Calculated properties

C6H6CuN8O4 (space group P21/c) by r²SCAN+rVV10 shifted to the HSE06 gap => refractive index for 589 nm light polarised at an angle of 23° to the a-axis 1.64, index of refraction along b at a wavelength of 589 nm 1.72, refractive index at 589 nm at 35° to the c axis 1.74
CsNaOsO4 (space group I-4) by r²SCAN shifted to the HSE06 gap => ordinary-ray index of refraction at a wavelength of 589 nm 1.89, refractive index n in the crystallographic c direction at λ = 589 nm 1.68
Rb3SiF7 (space group P4/mbm) by r²SCAN shifted to the HSE06 gap => ordinary-ray index of refraction at a wavelength of 589 nm 1.42, refractive index n in the crystallographic c direction at λ = 589 nm 1.43
Pd2AuF6 (space group C2/m) by r²SCAN+rVV10 shifted to the HSE06 gap => refractive index at 589 nm at 40° to the c axis 2.22, index of refraction along b at a wavelength of 589 nm 2.99, refractive index for 589 nm light polarised at an angle of 48° to the a-axis 3.29
CsLiTlSb (space group R3m) by r²SCAN shifted to the HSE06 gap+SOC => ordinary-ray index of refraction at a wavelength of 589 nm 4.04, refractive index n in the crystallographic c direction at λ = 589 nm 3.21
Rb2CoPt2S4 (space group C2/m) by r²SCAN+rVV10 shifted to the HSE06 gap => index of refraction along b at a wavelength of 589 nm 2.57, refractive index at 589 nm at 60° to the c axis 2.67, refractive index for 589 nm light polarised at an angle of 30° to the a-axis 2.95
CdGdCsS3 (space group Cmcm) by r²SCAN+rVV10 shifted to the HSE06 gap => real part of the refractive index for E ∥ a at 589 nm 2.30, index of refraction along b at a wavelength of 589 nm 2.19, refractive index n in the crystallographic c direction at λ = 589 nm 2.32
KMg4AsP2 (space group P4/mmm) by r²SCAN shifted to the HSE06 gap => ordinary-ray index of refraction at a wavelength of 589 nm 2.82, refractive index n in the crystallographic c direction at λ = 589 nm 2.77
Li3SmBi2S6 (space group C2/m) by r²SCAN shifted to the HSE06 gap => refractive index n for 589 nm light polarised normal to (001) 2.94, real part of the refractive index for E ∥ a at 589 nm 3.11, index of refraction along b at a wavelength of 589 nm 3.12
MgSr3Si2O8 (space group C2/c) by r²SCAN shifted to the HSE06 gap => refractive index for 589 nm light polarised at an angle of 9° to the a-axis 1.72, index of refraction along b at a wavelength of 589 nm 1.73, refractive index approximately perpendicular to (001) at a wavelength of 589 nm 1.74
Na4NpO4 (space group C2/m) by r²SCAN shifted to the HSE06 gap => refractive index at 589 nm at 19° to the c axis 1.77, principal refractive index at 589 nm (5° from b) 1.85, refractive index for 589 nm light polarised at an angle of 51° to the a-axis 1.95
ThH2Cl2 (space group R-3m) by r²SCAN+rVV10 shifted to the HSE06 gap => ordinary-ray index of refraction at a wavelength of 589 nm 2.19, refractive index n in the crystallographic c direction at λ = 589 nm 2.02
CdMgS2 (space group C2/m) by r²SCAN shifted to the HSE06 gap => refractive index at 589 nm at 20° to the c axis 2.27, index of refraction along b at a wavelength of 589 nm 2.28, refractive index for 589 nm light polarised at an angle of 53° to the a-axis 2.33
V2Rb3Cl2F5 (space group I4/mmm) by r²SCAN+U shifted to the HSE06 gap => ordinary-ray index of refraction at a wavelength of 589 nm 1.59, refractive index n in the crystallographic c direction at λ = 589 nm 1.63
ReCrRbO6 (space group C2) by r²SCAN+U shifted to the HSE06 gap => refractive index at 589 nm at 13° to the c axis 2.01, index of refraction along b at a wavelength of 589 nm 2.45, refractive index for 589 nm light polarised at an angle of 15° to the a-axis 2.45
double perovskite PtNiLa2O6 by r²SCAN+U shifted to the HSE06 gap => refractive index at 589 nm at 13° to the c axis 2.37, index of refraction along b at a wavelength of 589 nm 2.40, refractive index for 589 nm light polarised at an angle of 22° to the a-axis 2.40
NpO2F2 (space group R-3m) by r²SCAN+rVV10 shifted to the HSE06 gap => ordinary-ray index of refraction at a wavelength of 589 nm 1.60, refractive index n in the crystallographic c direction at λ = 589 nm 1.92
CuCeKTe3 (space group Cmcm) by r²SCAN+rVV10 shifted to the HSE06 gap => real part of the refractive index for E ∥ a at 589 nm 3.77, index of refraction along b at a wavelength of 589 nm 3.01, refractive index n in the crystallographic c direction at λ = 589 nm 3.49
α-InI3O9 by r²SCAN shifted to the HSE06 gap => ordinary-ray index of refraction at a wavelength of 589 nm 2.04, refractive index n in the crystallographic c direction at λ = 589 nm 1.87
MnLi2SiS4 (space group Pna2_1) by r²SCAN shifted to the HSE06 gap => real part of the refractive index for E ∥ a at 589 nm 2.12, index of refraction along b at a wavelength of 589 nm 2.10, refractive index n in the crystallographic c direction at λ = 589 nm 2.13
OsHgSr2O6 (space group R3) by r²SCAN shifted to the HSE06 gap => ordinary-ray index of refraction at a wavelength of 589 nm 1.67, refractive index n in the crystallographic c direction at λ = 589 nm 1.96
MnF3 (space group P-1) by r²SCAN+U shifted to the HSE06 gap => refractive index for 589 nm light polarised at an angle of 39° to the a-axis 1.78, principal refractive index at 589 nm (38° from b) 1.89, refractive index approximately perpendicular to (001) at a wavelength of 589 nm 2.11
Pb2SICl (space group P3m1) by r²SCAN shifted to the HSE06 gap+SOC => ordinary-ray index of refraction at a wavelength of 589 nm 2.98, refractive index n in the crystallographic c direction at λ = 589 nm 3.04
NbCr3Na2Se8 (space group P2/m) by r²SCAN shifted to the HSE06 gap => refractive index for 589 nm light polarised at an angle of 13° to the a-axis 2.94, refractive index at 589 nm at 12° to the c axis 2.89, index of refraction along b at a wavelength of 589 nm 3.11